the aqueous cleavage of the Sn-N bond of SnF3-NHSn(OH)3 (a cluster model of the oxidised surface of a nitride of Sn) by acid hydrolysis with H3O⁺, 3 further explicit waters, etchant at 1 mol/L, hydrolysis by PBE0-D3(BJ)/SMD//B3LYP-D4 (remark: this method missed its lab check; includes the metal's uptake of water; the metal may hold too few waters; forms with a further bridge, which can be much lower, were left out) → Gibbs free energy of the reactant complex relative to the separated reactants at 25 °C -157.0 kJ/mol, Gibbs energy of the transition state relative to the separated reactants (Sn-N breaking and H transfer, 25 °C) -68.2 kJ/mol, ΔG_PC relative to isolated reactants (T = 25 °C) -170.2 kJ/mol